Gd3Si5 on InAlP2(001) by r²SCAN → interface energy -0.21 J/m2
film of RuAs$_{2}$(101) [Pnnm] on ScAuSn(100) [F-43m] by r2SCAN+rVV10 → separation work 2.05 J/m2, shortest interfacial contact distance 2.53 Å, dipole potential step across the interface 0.83 eV